formula, space group, functional, remark, result
Re₂RuZn₂P₃, I4mm, r2SCAN+rVV10, the magnetic order is undecided, largest atomic magnetic moment 0.44 μ_B; magnetisation μ_0M 0.06 T; magnitude of the spin polarisation P at the Fermi energy 31 %; energy of the lowest non-ferromagnetic order relative to the ferromagnetic state 0.0 meV per magnetic atom
InAl₂TiO₆, P1̄, r2SCAN+U, -, formation energy -2.98 eV/atom
BeInBS₄, I4̄, r2SCAN meta-GGA, -, mean atomic volume 17.9 Å3/atom
Ba₃B₁₉O₇, Pmn2₁, r2SCAN meta-GGA, -, net magnetization 0.00 Bohr magnetons per atom
VTeF, R3̄m, r2SCAN+rVV10, -, mean atomic volume 18.8 Å3/atom
Mn2SiO6, Pnnm, r2SCAN+U, -, E_hull (compound itself excluded from the hull) 66 meV atom⁻¹
Ti₅B₄S₃, P6̄m2, DFT (PBEsol), -, mean atomic volume 11.2 Å3/atom
Ta₂NO₇, C2/m, r2SCAN+rVV10, -, mean atomic volume 14.6 Å3/atom